Li5NbO5 [C2/m] by hybrid DFT (HSE06) => 300 K lattice thermal conductivity (LTC) along a from the Peierls–Boltzmann equation using HSE06 2.30 W m⁻¹ K⁻¹, bb component of the lattice thermal conductivity tensor at 300 K (BTE with HSE06 force constants) 5.41 W m⁻¹ K⁻¹, c-axis κl at T = 300 K obtained by solving the BTE at the HSE06 level 2.50 W m⁻¹ K⁻¹, MFP below which phonons contribute 50% of κ_lat at 300 K (HSE06, BTE) 5.7 nm, Tr(κL)/3 of the isotope-pure crystal at 300 K from the phonon Boltzmann equation with HSE06 3.43 W m⁻¹ K⁻¹, Γ_4ph/Γ_total of heat-carrying modes (300 K, BTE, HSE06) 19.7 %
LaWB4 [Pbam] by hybrid DFT (HSE06) (remark: k-mesh untested) => 300 K lattice thermal conductivity (LTC) along a from the Peierls–Boltzmann equation using HSE06 26.09 W m⁻¹ K⁻¹, bb component of the lattice thermal conductivity tensor at 300 K (BTE with HSE06 force constants) 19.11 W m⁻¹ K⁻¹, c-axis κl at T = 300 K obtained by solving the BTE at the HSE06 level 53.27 W m⁻¹ K⁻¹, Tr(κL)/3 of the isotope-pure crystal at 300 K from the phonon Boltzmann equation with HSE06 34.01 W m⁻¹ K⁻¹, κph at 300 K along the most thermally conductive direction, from the BTE at the HSE06 level 53.27 W m⁻¹ K⁻¹
ScAlN2 [Pmc21] by hybrid DFT (HSE06) => 300 K lattice thermal conductivity (LTC) along a from the Peierls–Boltzmann equation using HSE06 61.50 W m⁻¹ K⁻¹, bb component of the lattice thermal conductivity tensor at 300 K (BTE with HSE06 force constants) 40.25 W m⁻¹ K⁻¹, c-axis κl at T = 300 K obtained by solving the BTE at the HSE06 level 58.61 W m⁻¹ K⁻¹, MFP below which phonons contribute 50% of κ_lat at 300 K (HSE06, BTE) 79.5 nm, Tr(κL)/3 of the isotope-pure crystal at 300 K from the phonon Boltzmann equation with HSE06 53.51 W m⁻¹ K⁻¹, Γ_4ph/Γ_total of heat-carrying modes (300 K, BTE, HSE06) 3.0 %
lanthanum selenite [Cc] by hybrid DFT (HSE06) => 300 K lattice thermal conductivity (LTC) along a from the Peierls–Boltzmann equation using HSE06 0.96 W m⁻¹ K⁻¹, bb component of the lattice thermal conductivity tensor at 300 K (BTE with HSE06 force constants) 1.14 W m⁻¹ K⁻¹, c-axis κl at T = 300 K obtained by solving the BTE at the HSE06 level 1.20 W m⁻¹ K⁻¹, MFP below which phonons contribute 50% of κ_lat at 300 K (HSE06, BTE) 12.5 nm, Tr(κL)/3 of the isotope-pure crystal at 300 K from the phonon Boltzmann equation with HSE06 1.09 W m⁻¹ K⁻¹, Γ_4ph/Γ_total of heat-carrying modes (300 K, BTE, HSE06) 13.5 %